Computed values

PrZnAsO [P4/nmm] | r²SCAN, with faces that a learned potential relaxed and DFT didn't | nanoparticle formation energy ΔE_f at a size of 5 nm, using slab models relaxed only with a machine-learned interatomic potential: -1.829 eV/atom
tin molybdenum oxide (SnMoO4) [P213] | r²SCAN+U+rVV10, with faces that a learned potential relaxed and DFT didn't | nanoparticle formation energy ΔE_f at a size of 5 nm, using slab models relaxed only with a machine-learned interatomic potential: -1.736 eV/atom
silver niobium oxide (Ag3Nb4O12) [R-3] | r²SCAN, with faces that a learned potential relaxed and DFT didn't | nanoparticle formation energy ΔE_f at a size of 5 nm, using slab models relaxed only with a machine-learned interatomic potential: -2.063 eV/atom
Hf6BiTe [P4/mmm], face: (0 0 1) | r²SCAN, with faces that a learned potential relaxed and DFT didn't | nanoparticle formation energy ΔE_f at a size of 5 nm, using slab models relaxed only with a machine-learned interatomic potential: 0.049 eV/atom